1. HCaOCl [P6_3mc]: DFT (r2SCAN) a 3.872 Å, c-axis lattice parameter 9.803 Å [lab value: a = 3.84 Å (E03 type, powder)]
2. MoCrO4 [Cmmm]: DFT (PBE) (remark: not the ground state) magnetic moment per atom 0.54 μB per atom
3. ZrPt3Si4 [Pm], Ge_Si defect (site 3 of 4), substituted fraction x = 1/16: DFT (r2SCAN) ΔE_sub 0.15 eV
4. In2GaAlN4 [P3m1], (11-20) surface, 5.1 Å film: TPSS ionization potential 5.13 eV